DFT results

ZnTiCSe (Pmm2) by LDA => density of states within about 0.4 eV of the Fermi energy 0.193 states/eV per atom, highest phonon frequency at q = 0 for the cell used in the calculation 589.2 cm^-1
Hf₃Zr₃O₂ (P321), SL with (m, n) = (1, 1) by revTPSS => density of states within about 0.4 eV of the Fermi energy 0.597 states/eV per atom
Mn3Fe3Ge2 (P-6m2) by SCAN => density of states within about 0.4 eV of the Fermi energy 0.765 states/eV per atom, DOS spin polarization near E_F -4.31 %, highest spin moment of any atom 2.365 μB
FeW (P4/nmm), SL with (m, n) = (2, 2) by PBEsol (remark: not the ground state) => density of states within about 0.4 eV of the Fermi energy 0.971 states/eV per atom, DOS spin polarization near E_F -7.41 %, highest spin moment of any atom 1.734 μB, orientationally averaged unscreened plasma frequency 4.750 eV, ω_p (basal plane) 4.741 eV, Drude plasma frequency for light polarized along c 4.769 eV